Sc2AlZr2N5 (C2/m, monoclinic) / r2SCAN / energy of formation -1.8 eV per atom
Bi2SbTe3 (P-3m1, trigonal) / r2SCAN / energy of formation -0.2 eV per atom
Cs2LiAsO3 (P21/m, monoclinic) / HSE06 / energy of formation -1.6 eV per atom
rocksalt RaS / r2SCAN / energy of formation -2.3 eV per atom
CaYC4 (I41/amd, tetragonal) / r2SCAN / energy of formation -0.3 eV per atom
SrGe2S2 (P-3m1, trigonal) / r2SCAN+rVV10 / energy of formation -1.1 eV per atom
Hf3Zr2NbN6 (C2/m, monoclinic) / r2SCAN / energy of formation -1.8 eV per atom
Ba10Au5Al (Fmm2, orthorhombic) / r2SCAN / energy of formation -0.5 eV per atom
BP (R3m, rhombohedral) / r2SCAN+rVV10 / energy of formation -0.5 eV per atom [observed: BP (cubic, F-43m): formation enthalpy -115.5 kJ/mol (298 K)]
V3O7 (R3m, rhombohedral) / r2SCAN+U / energy of formation -2.3 eV per atom [observed: V3O7 (C2/c): formation enthalpy -2327.9 kJ/mol (298 K)]
Sc3C4 (P4/m) / r2SCAN / energy of formation -0.5 eV per atom
Li4Rh (I4/m, tetragonal) / PBEsol / energy of formation 0.0 eV per atom